Ba-substituted polar orthorhombic Hf₀.₅Zr₀.₅O₂ with Ba on 3.12% of cation sites and 1.56% of the O sites vacant to compensate it, lattice-matched to the polar phase's (001) plane under +1% biaxial strain, own minimum-energy orientation, cation disorder from a single Zr₁₆Hf₁₅BaO₆₃ SQS by r²SCAN (remark: not checked against measurements) -> relative energy with respect to the ferroelectric Pca2_1 film -5.4 meV per formula unit
HfO₂ with the monoclinic P21/c structure, Ba acceptors on 6.25% of the cation sublattice, O-site vacancies (3.12%) providing charge compensation, lattice-matched to the polar phase's (111) plane under +2% biaxial strain, own minimum-energy orientation, cation disorder from a single Hf₃₀Ba₂O₆₂ SQS by LDA (remark: not checked against measurements; the monoclinic phase is strongly distorted) -> relative energy with respect to the ferroelectric Pca2_1 film 47.6 meV per formula unit
antipolar orthorhombic (Pbca) ZrO₂ doped with 3.12 cat.% Zn, charge-compensated by oxygen vacancies on 1.56% of the O sites, lattice-matched to the polar phase's (111) plane under +2% biaxial strain, own minimum-energy orientation, cation disorder from a single Zr₃₁ZnO₆₃ SQS by GGA-PBEsol (remark: not checked against measurements) -> relative energy with respect to the ferroelectric Pca2_1 film 6.5 meV per formula unit
antipolar orthorhombic (Pbca) HfO2 with Ti on 6.25% of the cation sites, clamped to the polar phase's (001) plane at +2% biaxial strain, in its own lowest orientation, one quasi-random Hf30Ti2O64 cell by LDA (remark: not checked against measurements) -> relative energy with respect to the ferroelectric Pca2_1 film -24.1 meV per formula unit
HfO₂ with the monoclinic P21/c structure, Sc acceptors on 6.25% of the cation sublattice, O-site vacancies (1.56%) providing charge compensation, lattice-matched to the polar phase's (001) plane under -2% biaxial strain, own minimum-energy orientation, cation disorder from a single Hf₃₀Sc₂O₆₃ SQS by LDA (remark: not checked against measurements) -> relative energy with respect to the ferroelectric Pca2_1 film -37.3 meV per formula unit
tetragonal (P42/nmc) HfO₂:Gd with Gd at a cation-site fraction of 6.25% and compensating V_O at an O-site fraction of 1.56%, lattice-matched to the polar phase's (111) plane under +2% biaxial strain, own minimum-energy orientation, cation disorder from a single Hf₃₀Gd₂O₆₃ SQS by HSE06 on r2SCAN+rVV10 geometries (remark: the same calculation in r2SCAN+rVV10 missed its lab check; the tetragonal cell is distorted, and is tetragonal only on average) -> relative energy with respect to the ferroelectric Pca2_1 film 12.3 meV per formula unit
antipolar orthorhombic (Pbca) HfO₂ doped with 12.5 cat.% Al, charge-compensated by oxygen vacancies on 3.12% of the O sites, lattice-matched to the polar phase's (001) plane under 0% biaxial strain, own minimum-energy orientation, cation disorder from a single Hf₂₈Al₄O₆₂ SQS by GGA-PBEsol (remark: not checked against measurements; a more distorted form of the stress-free polar phase is lower) -> relative energy with respect to the ferroelectric Pca2_1 film 4.8 meV per formula unit
antipolar orthorhombic (Pbca) ZrO₂ doped with 6.25 cat.% In, charge-compensated by oxygen vacancies on 1.56% of the O sites, lattice-matched to the polar phase's (001) plane under +2% biaxial strain, own minimum-energy orientation, cation disorder from a single Zr₃₀In₂O₆₃ SQS by HSE06 on r2SCAN+rVV10 geometries (remark: not checked against measurements) -> relative energy with respect to the ferroelectric Pca2_1 film -9.6 meV per formula unit
antipolar orthorhombic (Pbca) Hf₀.₅Zr₀.₅O₂ doped with 6.25 cat.% Ba, charge-compensated by oxygen vacancies on 3.12% of the O sites, lattice-matched to the polar phase's (111) plane under 0% biaxial strain, own minimum-energy orientation, cation disorder from a single Hf₁₅Zr₁₅Ba₂O₆₂ SQS by GGA-PBEsol (remark: not checked against measurements) -> relative energy with respect to the ferroelectric Pca2_1 film -21.9 meV per formula unit
antipolar orthorhombic (Pbca) Hf₀.₅Zr₀.₅O₂ doped with 6.25 cat.% Sr, charge-compensated by oxygen vacancies on 3.12% of the O sites, lattice-matched to the polar phase's (111) plane under +2% biaxial strain, own minimum-energy orientation, cation disorder from a single Hf₁₅Zr₁₅Sr₂O₆₂ SQS by HSE06 on r2SCAN+rVV10 geometries (remark: not checked against measurements) -> relative energy with respect to the ferroelectric Pca2_1 film -11.2 meV per formula unit
Hf₀.₅Zr₀.₅O₂:(Y,Ta) in the polar Pca2₁ phase, on 6.25% and 6.25% of cation sites respectively, lattice-matched to the polar phase's (001) plane under +2% biaxial strain, own minimum-energy orientation, cation disorder from a single Hf₁₄Zr₁₄Y₂Ta₂O₆₄ SQS by r2SCAN+rVV10 (remark: not checked against measurements) -> relative energy with respect to the ferroelectric Pca2_1 film -11.7 meV per formula unit
Zn-substituted polar orthorhombic Hf₀.₅Zr₀.₅O₂ with Zn on 3.12% of cation sites and 1.56% of the O sites vacant to compensate it, lattice-matched to the polar phase's (001) plane under +2% biaxial strain, own minimum-energy orientation, cation disorder from a single Zr₁₆Hf₁₅ZnO₆₃ SQS by LDA (remark: not checked against measurements) -> relative energy with respect to the ferroelectric Pca2_1 film -13.5 meV per formula unit
antipolar orthorhombic (Pbca) HfO2 with Y on 6.25% of the cation sites and Ta on 6.25% of the cation sites, clamped to the polar phase's (001) plane at -2% biaxial strain, in its own lowest orientation, one quasi-random Hf28Y2Ta2O64 cell by r²SCAN (remark: not checked against measurements) -> relative energy with respect to the ferroelectric Pca2_1 film -43.7 meV per formula unit
tetragonal (P42/nmc) ZrO2, clamped to the polar phase's (011) plane at 0% biaxial strain, in its own lowest orientation by r2SCAN+rVV10 (remark: this method missed its lab check) -> relative energy with respect to the ferroelectric Pca2_1 film 32.1 meV per formula unit
O-deficient, N-doped monoclinic ZrO₂ (P21/c), 3.12% of anion sites holding N and 1.56% of O sites empty for charge neutrality, constrained to polar-phase (111) (ε_biaxial = 0%), own most stable orientation, Zr₃₂O₆₁N₂ per cell by r2SCAN+rVV10 (remark: not checked against measurements; the monoclinic phase is strongly distorted) -> relative energy with respect to the ferroelectric Pca2_1 film 42.5 meV per formula unit
antipolar orthorhombic (Pbca) HfO₂ doped with 6.25 cat.% Lu, charge-compensated by oxygen vacancies on 1.56% of the O sites, lattice-matched to the polar phase's (111) plane under 0% biaxial strain, own minimum-energy orientation, cation disorder from a single Hf₃₀Lu₂O₆₃ SQS by r²SCAN (remark: not checked against measurements) -> relative energy with respect to the ferroelectric Pca2_1 film -11.9 meV per formula unit
Sr-substituted polar orthorhombic Hf₀.₅Zr₀.₅O₂ with Sr on 3.12% of cation sites and 1.56% of the O sites vacant to compensate it, lattice-matched to the polar phase's (001) plane under 0% biaxial strain, own minimum-energy orientation, cation disorder from a single Zr₁₆Hf₁₅SrO₆₃ SQS by GGA-PBEsol (remark: not checked against measurements) -> relative energy with respect to the ferroelectric Pca2_1 film 0.0 meV per formula unit
Sn-doped Pbcn HfO₂ (6.25 cat.% Sn), lattice-matched to the polar phase's (001) plane under +2% biaxial strain, own minimum-energy orientation, cation disorder from a single Hf₃₀Sn₂O₆₄ SQS by HSE06 on r2SCAN+rVV10 geometries (remark: not checked against measurements) -> relative energy with respect to the ferroelectric Pca2_1 film 33.4 meV per formula unit
Ce-doped polar orthorhombic ZrO₂ (Pca2₁) with Ce on 12.5% of cation sites, lattice-matched to the polar phase's (001) plane under -2% biaxial strain, own minimum-energy orientation, cation disorder from a single Zr₂₈Ce₄O₆₄ SQS by r²SCAN (remark: not checked against measurements) -> relative energy with respect to the ferroelectric Pca2_1 film -22.7 meV per formula unit
Hf₀.₅Zr₀.₅O₂ with the monoclinic P21/c structure, Mg acceptors on 6.25% of the cation sublattice, O-site vacancies (3.12%) providing charge compensation, lattice-matched to the polar phase's (111) plane under -2% biaxial strain, own minimum-energy orientation, cation disorder from a single Hf₁₅Zr₁₅Mg₂O₆₂ SQS by r2SCAN+rVV10 (remark: not checked against measurements; the monoclinic phase is strongly distorted) -> relative energy with respect to the ferroelectric Pca2_1 film -0.7 meV per formula unit
tetragonal (P42/nmc) Hf0.5Zr0.5O2 with Mg on 3.12% of the cation sites and compensating vacancies on 1.56% of the O sites, clamped to the polar phase's (001) plane at +1% biaxial strain, in its own lowest orientation, one quasi-random Zr16Hf15MgO63 cell by r2SCAN+rVV10 (remark: this method missed its lab check; the tetragonal cell is distorted, and is tetragonal only on average) -> relative energy with respect to the ferroelectric Pca2_1 film 44.8 meV per formula unit
P42/nmc ZrO₂ containing 1.56% uncompensated V_O per O site, constrained to polar-phase (001) (ε_biaxial = -2%), own most stable orientation, Zr₃₂O₆₃ per cell by r²SCAN (remark: the same calculation in r2SCAN+rVV10 missed its lab check) -> relative energy with respect to the ferroelectric Pca2_1 film 18.3 meV per formula unit
polar orthorhombic (Pca21) ZrO2 with Ba on 6.25% of the cation sites and compensating vacancies on 3.12% of the O sites, clamped to the polar phase's (001) plane at -2% biaxial strain, in its own lowest orientation, one quasi-random Zr30Ba2O62 cell by LDA (remark: not checked against measurements) -> relative energy with respect to the ferroelectric Pca2_1 film -22.6 meV per formula unit
Y-substituted polar orthorhombic HfO₂ with Y on 6.25% of cation sites and 1.56% of the O sites vacant to compensate it, lattice-matched to the polar phase's (001) plane under -2% biaxial strain, own minimum-energy orientation, cation disorder from a single Hf₃₀Y₂O₆₃ SQS by r2SCAN+rVV10 (remark: not checked against measurements) -> relative energy with respect to the ferroelectric Pca2_1 film -24.8 meV per formula unit